PBEsol on HSE06 geometries run on gallium nitride, nitrogen–hydrogen defect pair (N_{i}–H_{i}), charge +1, spin 1/2, about C1 symmetry, nucleus: Ga with 4 N at 1.89 to 1.97 Å, 2.74 Å from the atom with the most spin (remark: the isotropic part lacks core polarization) finished: ⁶⁹Ga isotropic hyperfine coupling = 83.2 MHz, axial hyperfine coupling constant b of ⁶⁹Ga (with A∥ = a + 2b) = 17.0 MHz
DD-PBE0 on HSE06 geometries run on monoclinic gallium oxide, nitrogen interstitial (N_{i}), charge +2, spin 1/2, about C1 symmetry, nucleus: Ga with 4 O at 1.83 to 1.89 Å, 2.86 Å from the atom with the most spin (remark: the isotropic part lacks core polarization) finished: ⁶⁹Ga isotropic hyperfine coupling = -8.53 MHz, axial hyperfine coupling constant b of ⁶⁹Ga (with A∥ = a + 2b) = 0.96 MHz